DFT results

Crystal & Space group & Method & Remark & Result & measured \\
\hline
P4 Rh4 S1 Se3 & R3, rhombohedral & BEEF-vdW & - & E$_{onset}$ (α = 10 μm⁻¹) 1.575 eV; R(589 nm) 54.04 %; optical constant n at 589 nm 5.402; optical constant k at λ = 589 nm 2.454; optical constant n at 193 nm 1.190; optical constant k at λ = 193 nm 1.878 & - \\
F3 In3 O3 W1 & R3, rhombohedral & PBEsol & - & E$_{onset}$ (α = 10 μm⁻¹) 2.140 eV; R(589 nm) 33.41 %; optical constant n at 589 nm 3.704; optical constant k at λ = 589 nm 0.349; optical constant n at 193 nm 1.994; optical constant k at λ = 193 nm 1.292 & - \\
ZnIn2GeN4 & Fmm2 & mBJ & - & E$_{onset}$ (α = 10 μm⁻¹) 3.097 eV; R(589 nm) 18.28 %; optical constant n at 589 nm 2.424; optical constant k at λ = 589 nm 0.374; optical constant n at 193 nm 2.500; optical constant k at λ = 193 nm 0.986 & - \\
O1 Se8 Te3 & C2, monoclinic & M06-2X & doubtful & E$_{onset}$ (α = 10 μm⁻¹) 3.732 eV & - \\
Al3 C6 Ga5 & Pm, monoclinic & HLE16 & - & E$_{onset}$ (α = 10 μm⁻¹) 2.890 eV; R(589 nm) 28.74 %; optical constant n at 589 nm 3.309; optical constant k at λ = 589 nm 0.070; optical constant n at 193 nm 2.474; optical constant k at λ = 193 nm 1.905 & - \\
WO3 & P4/nmm & PBEsol & - & E$_{onset}$ (α = 10 μm⁻¹) 1.892 eV; optical constant n at 193 nm 1.184 & WO3 (P21/c): refractive index = 2.5 (single crystal, 298 K, mean of principal indices, modified Chaulnes method) \\
Ge6 Si1 Sn1 & I$\bar{4}$, tetragonal & r2SCAN & - & E$_{onset}$ (α = 10 μm⁻¹) 1.540 eV; R(589 nm) 44.97 %; optical constant n at 589 nm 4.452; optical constant k at λ = 589 nm 1.625; optical constant n at 193 nm 0.878; optical constant k at λ = 193 nm 2.573 & - \\
Cd2 S3 Se3 Zn4 & Cm, monoclinic & HSE06 & - & E$_{onset}$ (α = 10 μm⁻¹) 3.701 eV; R(589 nm) 18.83 %; optical constant n at 589 nm 2.533; optical constant k at λ = 589 nm 0.003; optical constant n at 193 nm 2.989; optical constant k at λ = 193 nm 1.709 & - \\